[DFT-r2SCAN] a Si dangling bond (backed by three C) near the interface of SiO2 on 4H-SiC(1-100), 0.3 Å into the 4H-SiC from interface 1 (remark: one site in one model; shallow levels aren't counted): trap charge state in equilibrium with E_F at E_v of 4H-SiC = 1 e, most stable charge state when E_F lies at the CBM of 4H-SiC = -1 e